1. (0001)-oriented β-Si$_{3}$N$_{4}$ surface functionalized with chlorine at 6.0 atoms/nm² and NH at 6.0 groups/nm², (cyclopentadienyl)tris(dimethylamido)hafnium adsorbed, lateral cell area: 1.50 nm²: r2SCAN+rVV10 shortest distance from the molecule's H to the surface's Cl 2.80 Å, net Bader charge of the adsorbed molecule 0.01 e